First-principles data

r2SCAN+SOC run on Ag4Si [Cmmm] finished: density of states within about 0.2 eV of the Fermi level = 0.335 states/eV per atom
rVV10 run on hexagonal Sb₂Te, (101̄0) in-plane biaxial strain of -0.75% finished: density of states within about 0.2 eV of the Fermi level = 0.060 states/eV per atom, energy relative to the unstrained cell = 0.718 meV/atom, mean in-plane stress, positive in tension = -0.454 GPa